Simulation summary

Compound, System, Method, Remark, Result
interstitial O near the interface of Al2O3 on cation-terminated In0.5Ga0.5As(001), "0.7 Å into the In0.5Ga0.5As from interface 2, the lower cation-terminated (001) face of In0.5Ga0.5As against Al2O3, bonded to 1 As + 1 In at charge +2, bonded to 1 Al + 1 Ga + 1 In at charge -2", HSE06, one site in one model, "net magnetic moment (spin only) in charge state +1 1 Bohr magnetons; d_min of the O atom (bond to As, q = +1) 1.702 Å; partial charge of the oxygen atom from intrinsic atomic orbitals, charge state +1 -0.75 e; largest Hirshfeld atomic magnetic moment, on As, in charge state +1 0.42 Bohr magnetons"
silicon vacancy close to the interface between a SiO2 overlayer and 4H-SiC(1-100), "distance to interface 1: 2.8 Å, within 4H-SiC, site coordination: 4 C", HSE06, one site in one model, "net magnetic moment (spin only) in charge state -3 1 Bohr magnetons; minimum carbon–carbon separation across the vacancy in the -3 charge state 3.27 Å; largest Hirshfeld atomic magnetic moment, on C, in charge state -3 0.57 Bohr magnetons"
a Si vacancy with added 4 H near the interface of pseudomorphic Si0.75Ge0.25 on Si(001), 3.4 Å into the Si from interface 1, HSE06, one site in one model, net magnetic moment (spin only) in charge state 0 0.00 Bohr magnetons
interstitial O near the interface of HfO2/SiO2 on Si(001), "0.8 Å into the Si from interface 1, the upper (001) face of Si against SiO2, bonded to 2 Si at charge 0, bonded to 2 Si at charge -2", HSE06, one site in one model; the defect moves or rebonds away from this site, "net magnetic moment (spin only) in charge state 0 0.00 Bohr magnetons; d_min of the O atom (bond to Si, q = 0) 1.619 Å; partial charge of the oxygen atom from intrinsic atomic orbitals, charge state 0 -0.92 e"
H-decorated O vacancy near the interface of amorphous ZrO2 on amorphous Al2O3, "0.1 Å deep in a-Al2O3, measured from interface 1", HSE06, one site in one model, "net magnetic moment (spin only) in charge state 0 1 Bohr magnetons; d_min of the H atom (bond to Al, q = 0) 1.703 Å; partial charge of the hydrogen atom from intrinsic atomic orbitals, charge state 0 -0.30 e; largest Hirshfeld atomic magnetic moment, on Zr, in charge state 0 0.43 Bohr magnetons"
V_O + 2F defect close to the β-Ga2O3(-201)/amorphous Al2O3 interface, "β-Ga2O3, 1.1 Å from interface 1", HSE06, one site in one model, net magnetic moment (spin only) in charge state +2 0.00 Bohr magnetons
silicon monovacancy near the interface of Si3N4 with the (001) face of silicon, "3.8 Å into the Si from interface 1, at a site bonded to 4 Si", HSE06, one site in one model; the defect moves or rebonds away from this site; its rebonding leaves an atom further out short of a bond, "net magnetic moment (spin only) in charge state -1 1 Bohr magnetons; minimum silicon–silicon separation across the vacancy in the -1 charge state 2.38 Å; largest Hirshfeld atomic magnetic moment, on Si, in charge state -1 0.57 Bohr magnetons"
O vacancy near the SiO2-on-Si(001) interface after H addition to the defect, "0.5 Å deep in a-SiO2, measured from interface 1", HSE06, one site in one model; the passivant doesn't stay bonded at the defect; its rebonding leaves an atom further out short of a bond, "net magnetic moment (spin only) in charge state +3 0.00 Bohr magnetons; d_min of the H atom (bond to O, q = +3) 0.986 Å; partial charge of the hydrogen atom from intrinsic atomic orbitals, charge state +3 0.42 e"